Within AM05, YGe (P2₁/m) is found to have a theoretical band gap of 0.00 eV. Measurements on YGe (Cmcm) find a band gap of 0 eV (metallic, no gap).
Within optB88-vdW+SOC, ReFeB2 (Amm2) is found to have a theoretical band gap of 0.00 eV.
Within hybrid DFT (HSE06), Au₄Mn (I4/m) (on the lattice of TiAu4) is found to have a theoretical band gap of 0.00 eV.
Within r2SCAN0, rocksalt SrO is found to have a theoretical band gap of 5.81 eV. Measurements on SrO (Fm-3m) find a band gap of 5.8 eV.
Within HISS, Ba2GeO4 (I4/mmm) (+2% uniaxial strain along [001]) is found to have a theoretical band gap of 5.22 eV.
Within DFT (r2SCAN), Al₄Pt₂Co (R3̄m) (-1.2% biaxial strain in the (0001) plane) is found to have a theoretical band gap of 0.00 eV.
Within HISS, ordered Cd₀.₅Zn₀.₅SnO₃ (R3) is found to have a theoretical band gap of 4.30 eV.
Within DFT-PBEsol, TiNiCuAl (F-43m) (at 8 GPa) is found to have a theoretical band gap of 0.00 eV.
Within hybrid DFT (HSE06), Ni₂CuPt₃Nb₆ (C2/m) (at 20 GPa) is found to have a theoretical band gap of 0.00 eV.
InSc₂N₃ (C2/m) was studied in evGW@r2SCAN, where its theoretical band gap equals 2.11 eV.
La₂Mg (P4/mmm) was studied in DFT-PBEsol, where its theoretical band gap equals 0.00 eV.
Within PBEsol+DMFT, Ni₃SnGe₂ (P6/mmm) is found to have a theoretical band gap of 0.00 eV.
Within r2SCAN+SOC, Na3LuBr6 (R3) (on the lattice of Na3LuCl6) is found to have a theoretical band gap of 4.92 eV.
MgGe2O5 (Cmcm) was studied in hybrid DFT (HSE06), where its theoretical band gap equals 4.37 eV.
ZnCdMgSe₃ (R3m) was studied in HSEsol, where its theoretical band gap equals 2.08 eV.
Within hybrid DFT (HSE06), ordered Cd₀.₆Zn₀.₄Se₀.₈Te₀.₂ (Cm) is found to have a theoretical band gap of 1.52 eV.